First-principles data

| compound | case | theory | remark | result |
|---|---|---|---|---|
| (101) face of α-cristobalite (SiO2) bearing 4.9 single silanols (≡Si–OH) per square nanometre | reaction O-GaEt2* + N2O → O-GaEt(OEt)* + N2 (oxidant's insertion; following O-H* + GaEt3 → O-GaEt2* + C2H6; the grafted Ga is bonded to one O and one OH of the surface), calculated in a cell of 1.63 square nanometers | transition-state theory on HSE06-D3(BJ)//r2SCAN+rVV10 | not checked against measurements | log10 of the first-order rate constant in s⁻¹ for barrier crossing from the adsorbed state at 300 °C -5.6; log10 of the first-order rate constant in s⁻¹ for barrier crossing from the adsorbed state at 400 °C -2.9 |
| baddeleyite (ZrO2) | Ta_{Zr}–Y_{Zr} pair, charge +1, spin 1/2, about C1 symmetry, nucleus: Zr with 7 O at 2.03 to 2.34 Å, 2.17 Å from the atom with the most spin | r2SCAN on HSE06 geometries | the isotropic part is numerically unsure by about 3 MHz; the isotropic part lacks core polarization; in a test radical the isotropic part was over 25% off the all-electron value | a_iso(⁹¹Zr) 10.1 MHz |
| clean Si(001)-2×1, strained by −1.5% in its plane | reaction Sn (second layer) + Si (top layer) → Sn (top layer) + Si (second layer) (direct exchange between the top two layers; the two bonded atoms swap places directly, with no adatom or vacancy to help), 2.29 nm² cell | rev-vdW-DF2//r2SCAN+rVV10 | not checked against measurements; a bare dimer is flat rather than buckled in some state; a spin crossing wasn't calculated; a structure isn't fully relaxed; its electronic state is in doubt | forward activation energy, maximum minimum-to-transition-state rise 0.88 eV; E_a,rev (largest minimum-to-saddle rise) 1.43 eV |
| AlN(10-10) with 1 ML NH2 atop surface Al and 1 ML H atop surface N (one per site) | band of the rock of NH2 bonded to Al (6 modes per cell) at the reacting site before the step N-H* + MoO2Cl2 → N-MoO2Cl* + HCl, cell covering 0.9 square nanometres | r2SCAN+rVV10 | not checked against measurements | infrared intensity I_⊥ (per cell, field perpendicular to the surface plane) 12 km/mol |